{"formula": "BaAu8Zn4", "sg": "I4/mmm", "xc": "DFT (r2SCAN)", "d_NN(Au–Zn) [Å]": 2.71, "shortest Zn–Zn bond length [Å]": 2.71, "d_NN(Ba–Au) [Å]": 3.20}
{"formula": "ZnZrF6", "sg": "Fm-3m", "xc": "DFT (r2SCAN)", "d_NN(Zr–F) [Å]": 2.01, "d_NN(Zn–F) [Å]": 2.02}
{"formula": "W2GdTlO8", "sg": "C2/c", "xc": "DFT (r2SCAN)", "d_NN(W–O) [Å]": 1.78, "d_NN(Gd–O) [Å]": 2.32, "d_NN(Tl–O) [Å]": 2.81}
{"formula": "Al2Au2MgCa", "sg": "P-3m1", "xc": "DFT (r2SCAN)", "d_NN(Au–Al) [Å]": 2.56, "d_NN(Mg–Al) [Å]": 2.92, "d_NN(Ca–Au) [Å]": 3.32}
{"formula": "SnULi2Se4", "sg": "P2/m", "xc": "DFT (r2SCAN)", "d_NN(U–Se) [Å]": 2.79, "d_NN(Li–Se) [Å]": 2.83, "d_NN(Sn–Se) [Å]": 2.96}
{"formula": "AlAg2BaSe4", "sg": "I222", "xc": "r2SCAN+rVV10", "d_NN(Al–Se) [Å]": 2.38, "d_NN(Ag–Se) [Å]": 2.57, "d_NN(Ba–Se) [Å]": 3.31}
{"formula": "Mn5Sc12C15", "sg": "P-62m", "xc": "DFT (r2SCAN)", "shortest C–C bond length [Å]": 1.33, "d_NN(Mn–C) [Å]": 1.76, "d_NN(Sc–C) [Å]": 2.18}
{"formula": "CaCuZn", "sg": "Imm2", "xc": "DFT (r2SCAN)", "d_NN(Cu–Zn) [Å]": 2.54, "d_NN(Ca–Cu) [Å]": 3.01, "d_NN(Ca–Zn) [Å]": 3.03}